DFT results

CuWTi2 in #225 by DFT (LDA) => N(E) within ~0.2 eV of E_F 0.753 states/eV per atom, ⟨v_F⟩ 3.652 10⁵ m/s
ordered W0.5Mo0.5S2 in #38 by r2SCAN+D3(BJ) (remark: without LO-TO splitting) => ω_max(Γ) 460 cm^-1
AuRaTeF in #129 by HSE12s => theoretical band-gap energy 1.36 eV
In3Co2Nb3 in #189 by DFT-PBEsol => second-order elastic constant C13 121.6 GPa, second-order elastic constant C33 212.4 GPa, second-order elastic constant C44 83.54 GPa, highest spin moment of any atom 0.787 μB, Poisson's ratio (Hill) 0.301, polycrystalline longitudinal sound velocity 5.265 km s⁻¹
Co4Rh in #87 by PBEsol+SOC => net magnetic moment μ 1.51 μ_B/atom
TiV2Ga3 in Cmmm by DFT-HSE06 => N(E) within ~0.2 eV of E_F 0.305 states/eV per atom, Voigt–Reuss–Hill shear modulus 88.62 GPa, aggregate Young's modulus Y (VRH) 222.2 GPa, Poisson's ratio (Hill) 0.253, polycrystalline longitudinal sound velocity 6.211 km s⁻¹, isotropic aggregate V_S 3.569 km s⁻¹
Ga2AlAg3Se6 in #5 by DFT-HSE06 (remark: doubtful: it includes the strain energy of another functional's geometry) => AgAlSe2–AgGaSe2 mixing energy (P-4m2 endmembers as reference) 0.479 meV per atom
Mo4Nb3 in #166 by DFT-HSE06 => theoretical band-gap energy 0.00 eV